Simulation summary

## tetragonal AsLa<sub>5</sub>Te<sub>4</sub> (space group I4/mmm, No. 139)
PBEsol+SOC results
phonon energy at 50% accumulation of the 77 K electrical resistivity: 10 meV

## trigonal Ge<sub>7</sub>Zr<sub>10</sub> (space group P-31m, No. 162)
DFT (r2SCAN) results
phonon energy at 50% accumulation of the 77 K electrical resistivity: 15 meV

## orthorhombic LaNi<sub>4</sub>Si (space group Cmmm, No. 65)
DFT (r2SCAN) results
phonon energy at 50% accumulation of the 77 K electrical resistivity: 15 meV

## tetragonal Pd<sub>5</sub>SiSn (space group P4/mmm, No. 123)
DFT (r2SCAN) results
phonon energy at 50% accumulation of the 77 K electrical resistivity: 10 meV

## CaNiGa2 (space group Cmcm)
DFT (r2SCAN) results
phonon energy at 50% accumulation of the 77 K electrical resistivity: 13 meV

## Hf2Ga (space group I4/mcm)
DFT (r2SCAN) results
phonon energy at 50% accumulation of the 77 K electrical resistivity: 12 meV

## LaPtGa6 (space group P4/mmm)
PBEsol+SOC results
phonon energy at 50% accumulation of the 77 K electrical resistivity: 9.4 meV

## HfB12 (space group Fm-3m)
PBEsol+SOC results
phonon energy at 50% accumulation of the 77 K electrical resistivity: 7.5 meV

## tetragonal Ga<sub>4</sub>Ti<sub>2</sub>Zr (space group I4/mmm, No. 139)
DFT (r2SCAN) results
phonon energy at 50% accumulation of the 77 K electrical resistivity: 12 meV

## SrHg2In2 (space group I4/mmm)
DFT (r2SCAN) results
phonon energy at 50% accumulation of the 77 K electrical resistivity: 4.1 meV

## WRu3 (space group P-6m2)
DFT (r2SCAN) results
phonon energy at 50% accumulation of the 77 K electrical resistivity: 18 meV

## tetragonal CaPd<sub>4</sub>Si<sub>2</sub> (space group P4<sub>2</sub>/mnm, No. 136)
DFT (r2SCAN) results
phonon energy at 50% accumulation of the 77 K electrical resistivity: 12 meV

## V3CP (space group Cmcm)
DFT (r2SCAN) results
phonon energy at 50% accumulation of the 77 K electrical resistivity: 22 meV

## tetragonal SiTeZr (space group P4/nmm, No. 129)
DFT (r2SCAN) results
phonon energy at 50% accumulation of the 77 K electrical resistivity: 15 meV

## DyPd2Ge2 (space group I4/mmm)
DFT (r2SCAN) results
phonon energy at 50% accumulation of the 77 K electrical resistivity: 9.0 meV

## tetragonal GeIrLa (space group I4<sub>1</sub>md, No. 109)
DFT (r2SCAN) results
phonon energy at 50% accumulation of the 77 K electrical resistivity: 8.3 meV

## LaAuSb2 (space group P4/nmm)
PBEsol+SOC results
phonon energy at 50% accumulation of the 77 K electrical resistivity: 10 meV

## tetragonal BaP<sub>4</sub>Pd<sub>2</sub> (space group I4/mmm, No. 139)
DFT (r2SCAN) results
phonon energy at 50% accumulation of the 77 K electrical resistivity: 9.2 meV

## Ni2B (space group I4/mcm)
DFT (r2SCAN) results
phonon energy at 50% accumulation of the 77 K electrical resistivity: 21 meV

## L12 Pt<sub>3</sub>Y
DFT (r2SCAN) results
phonon energy at 50% accumulation of the 77 K electrical resistivity: 12 meV

## FeB-type NiY
DFT (r2SCAN) results
phonon energy at 50% accumulation of the 77 K electrical resistivity: 12 meV

## cubic AsPa (space group Fm-3m, No. 225)
PBEsol+SOC results
phonon energy at 50% accumulation of the 77 K electrical resistivity: 12 meV

## cubic AlN<sub>4</sub>Ti<sub>3</sub> (space group Pm-3m, No. 221)
DFT (r2SCAN) results
phonon energy at 50% accumulation of the 77 K electrical resistivity: 21 meV

## cubic MgPdSn (space group F-43m, No. 216)
PBEsol+SOC results
phonon energy at 50% accumulation of the 77 K electrical resistivity: 10 meV

## tetragonal CoLaSi<sub>3</sub> (space group I4mm, No. 107)
DFT (r2SCAN) results
phonon energy at 50% accumulation of the 77 K electrical resistivity: 19 meV

## tetragonal Ni<sub>2</sub>VZn (space group P4/mmm, No. 123)
DFT (r2SCAN) results
phonon energy at 50% accumulation of the 77 K electrical resistivity: 20 meV

## cubic OTa (space group Pm-3m, No. 221)
PBEsol+SOC results
phonon energy at 50% accumulation of the 77 K electrical resistivity: 16 meV

## hexagonal Ge<sub>3</sub>Ti<sub>5</sub> (space group P6<sub>3</sub>/mcm, No. 193)
DFT (r2SCAN) results
phonon energy at 50% accumulation of the 77 K electrical resistivity: 17 meV

## L12 Pt3In (space group Pm-3m)
DFT (r2SCAN) results
phonon energy at 50% accumulation of the 77 K electrical resistivity: 9.9 meV

## tetragonal C<sub>2</sub>CoSc (space group P4/nmm, No. 129)
DFT (r2SCAN) results
phonon energy at 50% accumulation of the 77 K electrical resistivity: 24 meV

## hexagonal Cd<sub>3</sub>Tb (space group P6<sub>3</sub>/mmc, No. 194)
DFT (r2SCAN) results
phonon energy at 50% accumulation of the 77 K electrical resistivity: 8.5 meV

## hexagonal As<sub>7</sub>Ca<sub>2</sub>Ni<sub>12</sub> (space group P-6, No. 174)
DFT (PBEsol) results
phonon energy at 50% accumulation of the 77 K electrical resistivity: 12 meV